DFT results

Nb6TaZr (space group Amm2, orthorhombic) by r2SCAN => states at Fermi level with spin-orbit coupling 1.48 per eV per atom, cohesive energy with spin-orbit coupling 6.35 eV/atom
BiLa3O6 (space group R-3, rhombohedral) by r2SCAN => elastic constant (C15) 2.5 GPa